Simulation summary

According to r²SCAN, CaLaPd5As2 in P4/mmm has a colour CIELAB (L*) of 78, a colour CIELAB (a*) of -2, a colour CIELAB (b*) of 5 and a colour CIELAB (C*) of 5.

According to r²SCAN, Pd6Au5Al in Immm has a colour CIELAB (L*) of 82, a colour CIELAB (a*) of 1, a colour CIELAB (b*) of 5 and a colour CIELAB (C*) of 5.

According to r²SCAN, Rh2Ga in I4/mmm has a colour CIELAB (L*) of 84, a colour CIELAB (a*) of -4, a colour CIELAB (b*) of 8 and a colour CIELAB (C*) of 9.

According to r²SCAN, Ca4MgB3N6 in Im-3m has a colour CIELAB (L*) of 33, a colour CIELAB (a*) of -6, a colour CIELAB (b*) of -11 and a colour CIELAB (C*) of 12.

At the r²SCAN level, TbRu3B2 in P6/mmm shows a colour CIELAB (L*) of 74, a colour CIELAB (a*) of 10, a colour CIELAB (b*) of 3 and a colour CIELAB (C*) of 10.

At the r²SCAN level, Ta4Nb5Rh in P4/mmm shows a colour CIELAB (L*) of 82, a colour CIELAB (a*) of 2, a colour CIELAB (b*) of 10 and a colour CIELAB (C*) of 10.

According to r²SCAN, BaAg3Zn in P63/mmc has a colour CIELAB (L*) of 84, a colour CIELAB (a*) of 1, a colour CIELAB (b*) of -1 and a colour CIELAB (C*) of 2.

According to r²SCAN, Fe4ZnGaC2 in P-6m2 has a colour CIELAB (L*) of 78, a colour CIELAB (a*) of -1, a colour CIELAB (b*) of 2 and a colour CIELAB (C*) of 2.

At the r²SCAN level, K3Sr(BO3)2 in P-3m1 shows a colour CIELAB (L*) of 21, a colour CIELAB (a*) of -3, a colour CIELAB (b*) of -7 and a colour CIELAB (C*) of 7.

According to r²SCAN, Ta4RhIr3 in Pmmm has a colour CIELAB (L*) of 76, a colour CIELAB (a*) of -3, a colour CIELAB (b*) of -6 and a colour CIELAB (C*) of 7.

According to r²SCAN, Sc3RhB7 in Cmcm has a colour CIELAB (L*) of 72, a colour CIELAB (a*) of 0.00, a colour CIELAB (b*) of 1 and a colour CIELAB (C*) of 1.

According to r²SCAN, Sr2PdAu7 in P-4m2 has a colour CIELAB (L*) of 76, a colour CIELAB (a*) of -2, a colour CIELAB (b*) of 8 and a colour CIELAB (C*) of 9.